{"compound": "Ti3Mo5", "space_group": "P4/mmm", "method": "mBEEF", "density of states within about 0.2 eV of the Fermi level [states/eV per atom]": 1.052}
{"compound": "HfNb2MoC4", "space_group": "C2/m", "system": "+1.5% uniaxial strain along [001]", "method": "r2SCAN", "density of states within about 0.2 eV of the Fermi level [states/eV per atom]": 0.398, "energy relative to the unstrained cell [meV/atom]": 2.845, "uniaxial stress, positive in tension [GPa]": 5.539}
{"compound": "ScMnNi4", "space_group": "F-43m", "method": "PBEsol", "density of states within about 0.2 eV of the Fermi level [states/eV per atom]": 0.859, "spin polarisation near the Fermi level [%]": -44.09, "largest spin moment on one atom [μB]": 3.693}
{"compound": "vanadium monoselenide", "space_group": "P63/mmc", "system": "(0001)-plane biaxial strain: +2%", "method": "PBEsol", "remark": "not the ground state", "density of states within about 0.2 eV of the Fermi level [states/eV per atom]": 0.812, "mean Fermi velocity [10⁵ m/s]": 2.260, "spin polarisation near the Fermi level [%]": 44.77, "largest spin moment on one atom [μB]": 1.864, "energy relative to the unstrained cell [meV/atom]": 3.518, "mean in-plane stress, positive in tension [GPa]": 2.159}
{"compound": "FeCoAl", "space_group": "I4mm", "system": "on the lattice of FeCoGa", "method": "HSE06", "density of states within about 0.2 eV of the Fermi level [states/eV per atom]": 0.365, "spin polarisation near the Fermi level [%]": -41.57, "largest spin moment on one atom [μB]": 2.998}
{"compound": "K2MgCoH6", "space_group": "P-3m1", "system": "at 10 GPa", "method": "r2SCAN", "density of states within about 0.2 eV of the Fermi level [states/eV per atom]": 0.288}
{"compound": "Sc2TiNbGe2", "space_group": "P-4m2", "method": "HSE06", "density of states within about 0.2 eV of the Fermi level [states/eV per atom]": 0.433}
{"compound": "MoFeIr2", "space_group": "Pmmm", "system": "keeping the CrFeIr2 lattice", "method": "LDA", "density of states within about 0.2 eV of the Fermi level [states/eV per atom]": 0.863, "mean Fermi velocity [10⁵ m/s]": 3.677, "spin polarisation near the Fermi level [%]": -1.89, "largest spin moment on one atom [μB]": 2.105}
{"compound": "ordered Hf0.5Ti0.5NbSi2", "space_group": "Pmmm", "method": "optB88-vdW", "density of states within about 0.2 eV of the Fermi level [states/eV per atom]": 0.526}
{"compound": "Ti3PtSi4", "space_group": "Pm", "system": "+1.5% [001] uniaxial strain, lateral dimensions fixed", "method": "rSCAN", "density of states within about 0.2 eV of the Fermi level [states/eV per atom]": 0.561}
{"compound": "FePdAs", "space_group": "P4/nmm", "method": "revTPSS", "density of states within about 0.2 eV of the Fermi level [states/eV per atom]": 0.796, "spin polarisation near the Fermi level [%]": -24.05, "largest spin moment on one atom [μB]": 2.512}
{"compound": "ScVIr6", "space_group": "P4/mmm", "system": "under +1.5% shear between [100] and [001]", "method": "r2SCAN", "density of states within about 0.2 eV of the Fermi level [states/eV per atom]": 0.727, "energy relative to the unstrained cell [meV/atom]": 2.397, "shear stress [GPa]": 3.512}